Simulation summary

formula	system	theory	remark	Bader effective charge of krypton [e]	Δr_max of the host atoms [Å]	ΔE_strain of the amorphous host [eV]
amorphous-phase GeS₂	one Kr atom, at the transition state in the bottleneck of one simulation cell, centered 1.94 Å from the nearest atom of the unperturbed glass, shortest contact Kr···S 3.22 Å	r2SCAN+rVV10	a learned potential made the glass	-0.01	1.44	0.81
amorphous Ga2O3	one Kr atom, at one cell's lowest site, centred 0.7 Å from the nearest atom of the undisturbed glass, closest contact Kr to O 2.74 Å, at rest	r2SCAN+rVV10	a learned potential made the glass; bonds of the glass change	0.02	2.04	0.73